Simulation summary

1. Li₃AgMoO₅ [Cc, monoclinic]: r2SCAN+rVV10 crystallographic density Dx 4.88 g cm⁻³, decomposition energy (negative if stable) 93 meV atom⁻¹, atomization energy per atom 4.73 eV per atom
2. Zn₂MoO₄Br₂ [C2, monoclinic]: r2SCAN+D4 volume 23 Å³/atom
3. KBa₂SbO [P4/mmm, tetragonal]: G0W0 with spin-orbit coupling calculated E_gap 1.1 eV
4. Tl₂HgSnSe₄ [I-42m, tetragonal]: r2SCAN+rVV10 crystallographic density Dx 7.73 g cm⁻³, decomposition energy (negative if stable) -13 meV atom⁻¹, atomization energy per atom 2.88 eV per atom [expt.: density = 7.7871 g/cm³ (tetragonal, X-ray density)]
5. BaAgAuSe₂ [I-4m2, tetragonal]: r2SCAN+rVV10 crystallographic density Dx 8.21 g cm⁻³, atomization energy per atom 3.84 eV per atom
6. Zr₂NbCu [P4/mmm, tetragonal]: DFT (r2SCAN) magnetic moment 0.0 μB/atom
7. ScAsTe [P4/nmm, tetragonal]: DFT (r2SCAN) ρph(300 K) along the best-conducting direction (r2SCAN) 34.37 uOhm cm, r2SCAN electrical resistivity anisotropy ratio (max/min) 2.98, phonon contribution to the resistivity at 77 K (Ziman formula, r2SCAN meta-GGA) 8.75 uOhm cm, temperature coefficient of the phonon-limited resistivity at 300 K in r2SCAN 0.347 % per K, τ_Drude (300 K, r2SCAN) 4.2 fs, unscreened plasma frequency ωp from the r²SCAN functional 5.13 eV
8. pyrite-type ruthenium disulfide [Pa-3, cubic]: DFT (r2SCAN) crystallographic density Dx 6.14 g cm⁻³, decomposition energy (negative if stable) -413 meV atom⁻¹, atomization energy per atom 4.77 eV per atom [expt.: density = 6.23 g/cm³ (laurite, calculated from X-ray cell), cohesive energy = 4.87 eV per atom (heats of formation)]
9. TlIF₄ [Immm, orthorhombic]: r2SCAN+rVV10 magnetic moment 0.0 μB/atom
10. Sr₃As₁₀P₄ [P2₁/c, monoclinic]: hybrid DFT (HSE06) calculated E_gap 1.9 eV
11. GaS (gallium(II) sulfide) [C2/m, monoclinic]: r2SCAN+D4 calculated E_gap 1.8 eV [expt.: GaS (phase not stated): band gap = 2.5 eV (indirect, bulk)]
12. KCaF₃ (potassium calcium fluoride) [I4/mcm, tetragonal], temperature: 300: PET-OMAD, anharmonic (SCPH), static frequency at 300 K (on a structure that the potential relaxed and DFT didn't) static-limit frequency of the softest q = 0 optical phonon at 300 K from SCPH with a machine-learned force field -30 1/cm